Compound  Symmetry  Method  Result
Ca2Pd4AuSb3  P-4m2  r2SCAN  states at the Fermi level per eV per atom of its element (Ca 3d) 0.35; states at the Fermi level per eV per atom of its element (Pd 4d) 0.35; states at the Fermi level per eV per atom of its element (Au 5d) 0.13; states at the Fermi level per eV per atom of its element (Sb 5s) 0.045; states at the Fermi level per eV per atom of its element (Sb 5p) 0.67
CuFeSe4  P21/c, monoclinic  r2SCAN  states at the Fermi level per eV per atom of its element (Cu 3d) 0.36; states at the Fermi level per eV per atom of its element (Fe 3d) 1.12; states at the Fermi level per eV per atom of its element (Se 4p) 0.32
CaPtGa3  Cmcm  r2SCAN  states at the Fermi level per eV per atom of its element (Ca 3d) 0.21; states at the Fermi level per eV per atom of its element (Pt 5d) 0.19; states at the Fermi level per eV per atom of its element (Ga 4s) 0.035; states at the Fermi level per eV per atom of its element (Ga 4p) 0.21
Hf3IrN  Cmcm, orthorhombic  r2SCAN  states at the Fermi level per eV per atom of its element (Hf 5d) 0.39; states at the Fermi level per eV per atom of its element (Ir 5d) 0.42; states at the Fermi level per eV per atom of its element (N 2p) 0.039
Y3Cu4B4C3  I4/mmm, tetragonal  r2SCAN  states at the Fermi level per eV per atom of its element (Y 4d) 0.37; states at the Fermi level per eV per atom of its element (Cu 3d) 0.11; states at the Fermi level per eV per atom of its element (B 2p) 0.26; states at the Fermi level per eV per atom of its element (C 2p) 0.13
Mg2CuAu5  Pbam, orthorhombic  r2SCAN  states at the Fermi level per eV per atom of its element (Cu 3d) 0.13; states at the Fermi level per eV per atom of its element (Au 5d) 0.080
molybdenum hemicarbide  P-31m, trigonal  r2SCAN  states at the Fermi level per eV per atom of its element (Mo 4d) 0.86; states at the Fermi level per eV per atom of its element (C 2p) 0.13
Hf2Ni2P3  C2/m, monoclinic  r2SCAN  states at the Fermi level per eV per atom of its element (Hf 5d) 0.39; states at the Fermi level per eV per atom of its element (Ni 3d) 0.49; states at the Fermi level per eV per atom of its element (P 3p) 0.23
CeNi3In6  Pmmn, orthorhombic  r2SCAN  states at the Fermi level per eV per atom of its element (Ce 5d) 0.62; states at the Fermi level per eV per atom of its element (Ce 4f) 0.53; states at the Fermi level per eV per atom of its element (Ni 3d) 0.46; states at the Fermi level per eV per atom of its element (In 5s) 0.050; states at the Fermi level per eV per atom of its element (In 5p) 0.24
Sr2Ga2Ge3  Cmcm, orthorhombic  r2SCAN  states at the Fermi level per eV per atom of its element (Sr 4d) 0.28; states at the Fermi level per eV per atom of its element (Ga 4s) 0.13; states at the Fermi level per eV per atom of its element (Ga 4p) 0.23; states at the Fermi level per eV per atom of its element (Ge 4s) 0.059; states at the Fermi level per eV per atom of its element (Ge 4p) 0.27
Sc2Rh2Ga  Immm, orthorhombic  r2SCAN  states at the Fermi level per eV per atom of its element (Sc 3d) 0.55; states at the Fermi level per eV per atom of its element (Rh 4d) 0.31; states at the Fermi level per eV per atom of its element (Ga 4s) 0.040; states at the Fermi level per eV per atom of its element (Ga 4p) 0.51
TiV4Si3  I4/mcm, tetragonal  r2SCAN  states at the Fermi level per eV per atom of its element (Ti 3d) 1.01; states at the Fermi level per eV per atom of its element (V 3d) 0.90; states at the Fermi level per eV per atom of its element (Si 3p) 0.11
LaAg5  P6/mmm, hexagonal  r2SCAN  states at the Fermi level per eV per atom of its element (La 5d) 1.24; states at the Fermi level per eV per atom of its element (La 4f) 0.097; states at the Fermi level per eV per atom of its element (Ag 4d) 0.050
HfZr2Ni2Pd2As4  Pm, monoclinic  r2SCAN  states at the Fermi level per eV per atom of its element (Hf 5d) 0.20; states at the Fermi level per eV per atom of its element (Zr 4d) 0.21; states at the Fermi level per eV per atom of its element (Ni 3d) 0.17; states at the Fermi level per eV per atom of its element (Pd 4d) 0.062; states at the Fermi level per eV per atom of its element (As 4s) 0.005; states at the Fermi level per eV per atom of its element (As 4p) 0.064
Ba2RhZn3  Fmmm, orthorhombic  r2SCAN  states at the Fermi level per eV per atom of its element (Ba 5d) 0.90; states at the Fermi level per eV per atom of its element (Rh 4d) 0.49; states at the Fermi level per eV per atom of its element (Zn 3d) 0.009
ZnGa4Al4  I4/mmm, tetragonal  r2SCAN  states at the Fermi level per eV per atom of its element (Zn 3d) 0.016; states at the Fermi level per eV per atom of its element (Ga 4s) 0.13; states at the Fermi level per eV per atom of its element (Ga 4p) 0.25; states at the Fermi level per eV per atom of its element (Al 3p) 0.22